Calculated properties

Compound & Space group & System & Theory & Remark & Result & observed \\
\hline
orthorhombic Fe5Co2 & Fmmm, orthorhombic & - & r2SCAN meta-GGA & - & D(E) averaged from about 0.2 eV below to about 0.2 eV above E_F 0.412 states/eV per atom; spin polarisation of the electronic states near the Fermi level -39.05 %; largest on-site spin moment 2.678 μB & - \\
cubic Ag2CuSn & Fm-3m, cubic & - & MS2 & - & D(E) averaged from about 0.2 eV below to about 0.2 eV above E_F 0.218 states/eV per atom; ⟨v_F⟩ 12.10 10⁵ m/s & - \\
tetragonal V2Ir3Cu3 & P-4m2, tetragonal & at 10 GPa & DFT (PBEsol) & - & D(E) averaged from about 0.2 eV below to about 0.2 eV above E_F 0.963 states/eV per atom & - \\
orthorhombic IrNiSi2 & Pmn21, orthorhombic & +0.75% shear strain between [100] and [001] & DFT-LDA & - & D(E) averaged from about 0.2 eV below to about 0.2 eV above E_F 0.179 states/eV per atom; strain energy 0.283 meV/atom; shear component of the stress tensor 0.926 GPa & - \\
HfMg & P-6m2 & - & DFT (PBE) & - & D(E) averaged from about 0.2 eV below to about 0.2 eV above E_F 0.754 states/eV per atom; ⟨v_F⟩ 3.620 10⁵ m/s & - \\
tetragonal WO2 (tungsten dioxide) & P42/mnm, tetragonal & on the lattice of SnO2 & DFT-LDA & - & D(E) averaged from about 0.2 eV below to about 0.2 eV above E_F 0.839 states/eV per atom & - \\
La5N4Sb & C2/m & -1.5% biaxial strain in the (010) plane & vdW-DF-cx & - & D(E) averaged from about 0.2 eV below to about 0.2 eV above E_F 0.178 states/eV per atom & - \\
rhombohedral Sb & R-3m & +1.5% uniaxial strain along [11-20] & DFT-LDA & doubtful & D(E) averaged from about 0.2 eV below to about 0.2 eV above E_F 0.063 states/eV per atom & - \\
ScCd2AsO6 & P4/mmm & - & PW91 & doubtful & D(E) averaged from about 0.2 eV below to about 0.2 eV above E_F 0.014 states/eV per atom & - \\
tetragonal Bi2Pd & - & -1.2% uniaxial strain along [110] & PBE+D3(BJ) & - & D(E) averaged from about 0.2 eV below to about 0.2 eV above E_F 0.397 states/eV per atom; ⟨v_F⟩ 9.071 10⁵ m/s; strain energy 0.734 meV/atom; σ_uniaxial (tensile > 0) -0.690 GPa & - \\
rhombohedral NiAl (nickel monoaluminide) & R-3m, rhombohedral & +0.8% biaxial strain in the (0001) plane & DFT-LDA & - & D(E) averaged from about 0.2 eV below to about 0.2 eV above E_F 0.372 states/eV per atom; ⟨v_F⟩ 6.655 10⁵ m/s; strain energy 1.476 meV/atom; average in-plane stress (tensile positive) 2.524 GPa & - \\
FePt & R-3m & - & DFT (PBEsol) & - & D(E) averaged from about 0.2 eV below to about 0.2 eV above E_F 0.768 states/eV per atom; ⟨v_F⟩ 4.408 10⁵ m/s; spin polarisation of the electronic states near the Fermi level -50.40 %; largest on-site spin moment 2.842 μB & FePt (CuAuI type, P4/mmm): ordered moment = 2.8 μB (for Fe, 300 K, atomically ordered) \\
HfNb3Si4 & Pmmm & - & DFT (PBE) & - & D(E) averaged from about 0.2 eV below to about 0.2 eV above E_F 0.480 states/eV per atom & - \\
Ti3Ir3GeSi2 & P-6 & - & DFT (PBE) & - & D(E) averaged from about 0.2 eV below to about 0.2 eV above E_F 0.734 states/eV per atom & - \\
beta-molybdenum diboride & - & - & DFT (PBE) & - & D(E) averaged from about 0.2 eV below to about 0.2 eV above E_F 0.320 states/eV per atom; ΔE relative to P63/mmc -4.52 meV/atom & - \\
hexagonal LaFe5 & P6/mmm, hexagonal & - & DFT-LDA & - & D(E) averaged from about 0.2 eV below to about 0.2 eV above E_F 1.188 states/eV per atom; spin polarisation of the electronic states near the Fermi level -36.04 %; largest on-site spin moment 2.308 μB & - \\
trigonal HfTi2CN2 & P3m1, trigonal & on the lattice of HfZr2CN2 & DFT (PBEsol) & - & D(E) averaged from about 0.2 eV below to about 0.2 eV above E_F 0.429 states/eV per atom; orientationally averaged unscreened plasma frequency 4.688 eV; ab-plane unscreened plasma frequency 4.998 eV; unscreened plasma frequency along c 3.998 eV; orientationally averaged ρλ figure of merit 11.39 10⁻¹⁶ Ω m²; basal-plane ρλ 10.01 10⁻¹⁶ Ω m² & - \\
tetragonal Mn2Ir3Ni3 & P4mm, tetragonal & - & DFT (PBE) & - & D(E) averaged from about 0.2 eV below to about 0.2 eV above E_F 0.856 states/eV per atom; spin polarisation of the electronic states near the Fermi level 19.84 %; largest on-site spin moment 2.939 μB & - \\
orthorhombic ScFeRh & Imma, orthorhombic & - & PW91 & - & D(E) averaged from about 0.2 eV below to about 0.2 eV above E_F 0.794 states/eV per atom; spin polarisation of the electronic states near the Fermi level -0.31 %; largest on-site spin moment 2.376 μB & - \\
rhombohedral In5PSb4 & R3m, rhombohedral & - & PBE+D3 & doubtful & D(E) averaged from about 0.2 eV below to about 0.2 eV above E_F 0.047 states/eV per atom & - \\
cubic Ag (silver) & Im-3m, cubic & - & DFT (PBE) & - & D(E) averaged from about 0.2 eV below to about 0.2 eV above E_F 0.288 states/eV per atom; ⟨v_F⟩ 13.71 10⁵ m/s; stiffness matrix element C11 84.41 GPa; stiffness matrix element C12 93.36 GPa; stiffness matrix element C44 53.99 GPa & - \\
RbLaTiNbO6 & F-43m & - & r2SCAN meta-GGA & - & D(E) averaged from about 0.2 eV below to about 0.2 eV above E_F 0.215 states/eV per atom & - \\
C11b CuZr2 & - & - & DFT (PBEsol) & - & D(E) averaged from about 0.2 eV below to about 0.2 eV above E_F 0.568 states/eV per atom; ⟨v_F⟩ 4.227 10⁵ m/s & - \\
cubic Co3Fe & Pm-3m, cubic & - & DFT (PBEsol) & - & D(E) averaged from about 0.2 eV below to about 0.2 eV above E_F 1.115 states/eV per atom; ⟨v_F⟩ 3.157 10⁵ m/s; spin polarisation of the electronic states near the Fermi level -53.64 %; polycrystalline shear modulus in the Voigt-Reuss-Hill approximation 97.42 GPa; aggregate Young's modulus Y (VRH) 255.7 GPa; stiffness matrix element C11 296.3 GPa & - \\
orthorhombic Ni3Cu3Sn2 & Amm2, orthorhombic & +3.6% biaxial strain in the (001) plane, other dimensions held & DFT (PBE) & - & D(E) averaged from about 0.2 eV below to about 0.2 eV above E_F 0.573 states/eV per atom & - \\
Co2PtNi & Cmmm & -2.25% uniaxial strain along [001], other dimensions held & vdW-DF-C09 & - & D(E) averaged from about 0.2 eV below to about 0.2 eV above E_F 1.078 states/eV per atom; ⟨v_F⟩ 3.323 10⁵ m/s; spin polarisation of the electronic states near the Fermi level -63.33 %; largest on-site spin moment 1.600 μB & - \\
C54 titanium disilicide & Fddd, orthorhombic & - & r2SCAN meta-GGA & - & D(E) averaged from about 0.2 eV below to about 0.2 eV above E_F 0.351 states/eV per atom & - \\
cubic V3Pt & Pm-3n, cubic & on the lattice of V3Co & DFT (PBE) & - & D(E) averaged from about 0.2 eV below to about 0.2 eV above E_F 1.240 states/eV per atom & - \\
cubic TiWCo4 & F-43m, cubic & -1% uniaxial strain along [110] & DFT (PBE) & - & D(E) averaged from about 0.2 eV below to about 0.2 eV above E_F 1.590 states/eV per atom; spin polarisation of the electronic states near the Fermi level -16.06 %; largest on-site spin moment 0.428 μB; strain energy 1.285 meV/atom; σ_uniaxial (tensile > 0) -3.254 GPa & - \\
β′-AgMg & - & - & rSCAN & - & D(E) averaged from about 0.2 eV below to about 0.2 eV above E_F 0.277 states/eV per atom; ⟨v_F⟩ 13.33 10⁵ m/s & - \\
Co2CrGa & Fm-3m & - & DFT (PBEsol) & - & D(E) averaged from about 0.2 eV below to about 0.2 eV above E_F 1.007 states/eV per atom; ⟨v_F⟩ 1.306 10⁵ m/s; spin polarisation of the electronic states near the Fermi level 94.78 %; polycrystalline shear modulus in the Voigt-Reuss-Hill approximation 83.81 GPa; aggregate Young's modulus Y (VRH) 224.0 GPa; stiffness matrix element C11 272.9 GPa & - \\
hexagonal LuS (lutetium monosulfide) & P63mc, hexagonal & - & DFT (PBEsol) & - & D(E) averaged from about 0.2 eV below to about 0.2 eV above E_F 1.497 states/eV per atom; ⟨v_F⟩ 2.020 10⁵ m/s; relative energy (rocksalt phase = 0) 592.7 meV/atom & - \\